Within TM, the Pt_Au defect (next to 2 Au and 10 Ni) in Au3Ni13 (Amm2, No. 38) (1-in-6 replacement) (remark: doubtful: the average over energy may be far from the value at the Fermi level itself, and can even change the other way) is found to have a near-EF spin polarization of -68.76 %. Within PBEsol, GaNi2V (I4/mmm, No. 139) is found to have a c13 of 204.0 GPa, a c33 of 212.9 GPa, a c44 of 118.8 GPa, a Voigt-Reuss-Hill Poisson ratio ν_VRH of 0.399, a speed of sound (longitudinal, polycrystalline) of 5.620 km/s and a polycrystalline transverse sound velocity of 2.308 km/s. Within vdW-DF3-opt1, the W_Zr defect in AlZrSr2O6 (Fm-3m, No. 225) (1-in-4 replacement) (remark: doubtful: it includes the strain energy of another functional's geometry) is found to have a substitutional energy of -1.0 eV. The (110) surface of SnPd2Tb (Fm-3m, No. 225) (9.5-Å-thick slab) was studied in HSE06, where its electron work function equals 3.2 eV. BiZn2Ti2La4As3O4 (Fmm2, No. 42) was studied in PBEsol, where its calculated band gap equals 0.0 eV. Within r2SCAN, TlLi2AsSe4 (I-42m, No. 121) is found to have an elastic Debye temperature θD of 181.5 K. Within PBEsol, the (100) surface of CuCo7 (Imm2, No. 44) (4.9-Å-thick slab) is found to have an electron work function of 4.6 eV. A (101) film of Mg2Pt4Pd2B (about 9 Å thick ({111} on the underlying cubic axes)) was studied in PBEsol, where its electron work function equals 5.1 eV. The neutral O_i defect in Mo2C (Pnnm, No. 58) (supercell of 24 atoms) was studied in LDA (remark: doubtful: the average over energy may be far from the value at the Fermi level itself, and can even change the other way), where its density of states N(E) averaged over approximately EF ± 0.4 eV equals 0.538 states/eV per atom. Within PBEsol, HoKS2 (R-3m, No. 166) (remark: not the ground state) is found to have a formation energy of -1.9 eV atom⁻¹. The (10-10) surface of Zr3Pt2PdZn3 (P-62m) (18.6 Å film) was studied in r²SCAN+SOC, where its electron work function equals 4.1 eV. Within HSE06, Sr6SeTe5 (C2/m, No. 12) is found to have a calculated band gap of 2.5 eV. Within PBEsol, the (100) surface of Sn6Au2Pd (C2/m, No. 12) (10.1-Å-thick slab) is found to have a surface energy per unit area of 0.7 J/m^2. S substituting for O (site 2 of 2) in 6H-BaFeO3 (P63/mmc) (1 in 18) was studied in mBEEF, where its density of states N(E) averaged over approximately EF ± 0.4 eV equals 0.205 states/eV per atom, its near-EF spin polarization equals -97.53 %, its total spin magnetic moment of the cell equals 20 μ_B and its maximum local spin moment equals 3.894 μ_B. Within LDA, a neutral Zr vacancy (next to 7 Cu) in Zr4CoCu3 (Pmm2) (32-atom cell) is found to have a density of states N(E) averaged over approximately EF ± 0.4 eV of 0.993 states/eV per atom. Within r²SCAN+SOC, the Ta_Zr defect (site 2 of 5) in Zr5Hf3N8 (P3m1, No. 156) (with 6.67% tantalum) is found to have a density of states N(E) averaged over approximately EF ± 0.4 eV of 0.257 states/eV per atom. The (10-10) surface of Rb2FrBr3 (P-3m1, No. 164) (8.6-Å-thick slab) was studied in HSE06, where its IP equals 5.7 eV. The Pb_Ga defect in Al3GaP2Sb2 (Amm2, No. 38) (1-in-4 replacement) was studied in r2SCAN, where its unit-cell parameter a equals 4.118 angstrom, its b-axis lattice constant equals 8.343 angstrom, its length of lattice vector c equals 11.73 angstrom, its avg. dopant–NN distance (4 neighbors) equals 2.821 angstrom and its relative change in volume per atom equals 2.454 %. Within TM, the Hg_Au defect (site 2 of 2) in Au2PtIrBa6 (R3, No. 146) (with 25% mercury) is found to have a density of states N(E) averaged over approximately EF ± 0.4 eV of 0.689 states/eV per atom. AgC2N3 (Pnma) was studied in r²SCAN0, where its calculated largest energy gap near the Fermi level equals 6.053 eV and its calculated E_LUMO − E_HOMO equals 6.053 eV. Within r2SCAN, the (0001) surface of In3Ti3Sc (P6_3/m, No. 176) (11.7-Å-thick slab) is found to have a calculated band gap of 0.0 eV. The (110) surface of half-Heusler RhHfAs (12.7-Å-thick slab) was studied in r²SCAN+SOC, where its surface energy per unit area equals 1.9 J/m^2. Within PBEsol, Co substituting for Ni in Li2NiIn (F-43m) (12.5% Co) is found to have a density of states N(E) averaged over approximately EF ± 0.4 eV of 0.489 states/eV per atom, a near-EF spin polarization of -1.16 %, a total spin magnetic moment of the cell of 0.130 μ_B and a maximum local spin moment of 0.109 μ_B. The Bi_Si defect in CuBa2Si2O7 (P-42_1m, No. 113) (1-in-8 replacement) was studied in HSE06, where its substitutional energy equals 8.4 eV. Tl4Ca4S4Br3Cl (R3m, No. 160) was studied in rev-vdW-DF2, where its atomic volume equals 29 Å^3/atom. MoW4O12 (I4/mmm, No. 139) was studied in LDA, where its density of states N(E) averaged over approximately EF ± 0.4 eV equals 0.379 states/eV per atom, its near-EF spin polarization equals -13.76 % and its maximum local spin moment equals 0.798 μ_B. Within HSE06, the (110) surface of Pt3Cu (P4/mmm) (9.7 Å film) (remark: doubtful: it includes the strain energy of another functional's geometry) is found to have a surface energy per unit area of 1.9 J/m^2. Au substituting for Pd in Cs2PdTe2 (Pbam) (1 in 8) was studied in HSE06, where its substitutional energy equals 1.3 eV. VW3C4 (Fmm2) was studied in RPA@PBEsol (remark: doubtful: it includes the strain energy of another functional's geometry), where its formation energy equals -0.2 eV atom⁻¹. V substituting for Si in SiN2 (Pa-3) (1 in 16) was studied in r2SCAN, where its substitutional energy equals 2.4 eV. The (001) surface of Ir4Mn (I4/m, No. 87) (3.8-Å-thick slab) was studied in HSE06 (remark: not the ground state; doubtful), where its density of states N(E) averaged over approximately EF ± 0.2 eV equals 0.829 states/eV per atom and its near-EF spin polarization equals 6.89 %. TaTi2Si6 (C222, No. 21) was studied in HSE06, where its formation energy equals -0.6 eV atom⁻¹.